the reaction MoCl5* + SiH3* → MoCl4* + SiH3Cl* on Mo(110)
functional: r2SCAN+rVV10//rev-vdW-DF2
remark: the same calculation in rev-vdW-DF2 missed its lab check; only an estimate, as no saddle converged; further bonds break past the saddle
activation barrier from the separately adsorbed reactants: 0.72 eV

reaction Ru(Me-amd)2* + O* → Ru(Me-amd)* + CH3NC(CH3)(O)NCH3* on Ru(0001), Me-amd: N,N'-dimethylacetamidinate
functional: rev-vdW-DF2
remark: this method missed its lab check; the saddle is only one stage's, and another may be higher; the barrier may be too low, as DFT didn't follow the whole path; DFT didn't follow the whole path
activation barrier from the separately adsorbed reactants: 2.33 eV

surface reaction of acac ligands with adsorbed H2O to adsorbed Hacac and OH on Rh(211), Hacac: acetylacetone (enol), acac: acetylacetonate
functional: r2SCAN+rVV10//rev-vdW-DF2
remark: the same calculation in rev-vdW-DF2 missed its lab check; the slab's lower magnetic state isn't used
activation barrier from the separately adsorbed reactants: 0.31 eV

reaction Ir(EtCp)(cod)* + O* → Ir(cod)* + cyclo[C(CH2CH3)(O)CHCHCHCH]* on Ir(111) precovered with 5.0 O per nm², 1.61 nm² cell, cod: 1,5-cyclooctadiene
functional: optB88-vdW//rev-vdW-DF2
remark: the same calculation in rev-vdW-DF2 missed its lab check on clean surfaces' barriers; only an estimate, as no saddle converged; DFT didn't follow the whole path
activation barrier from the separately adsorbed reactants: 1.95 eV

the reaction H2* + O* → OH* + H* on Mo/Si-terminated tetragonal MoSi2(110)
functional: rev-vdW-DF2
remark: this method missed its lab check
activation barrier from the separately adsorbed reactants: 1.05 eV